First-principles data

We ran ωB97M-V//ωB97X-D3(BJ) on Cl atom elimination from CuCl(NH2) upon gas-phase electron capture to leave the Cu(NH2)⁻ anion (remark: not checked against measurements; the double hybrid and the other functionals disagree) and found that its thermochemical reaction threshold ΔE(0 K) is 2.87 eV.
We ran r2SCAN-D4//ωB97X-D3(BJ) on the gas-phase dissociative ionization e⁻ + GaMe2(dmae) → GaMe2 + dmae⁺ (rearranged) + 2 e⁻ (dmae: 2-dimethylaminoethoxo) (remark: not checked against measurements) and found that its thermochemical reaction threshold ΔE(0 K) is 9.56 eV.
When the gas-phase ion-pair formation e⁻ + RuMe2 → RuMe⁺ + CH3⁻ + e⁻ is calculated with ωB97M-V//ωB97X-D3(BJ) (remark: not checked against measurements; a ground state's spin is unsure), the thermochemical reaction threshold ΔE(0 K) is 9.76 eV.
When the gas-phase dissociative electron attachment e⁻ + BCl2(NMe2) → BCl2⁻ + NMe2 is calculated with CCSD(T)//ωB97X-D3(BJ) (remark: not checked against measurements), the thermochemical reaction threshold ΔE(0 K) is 3.97 eV.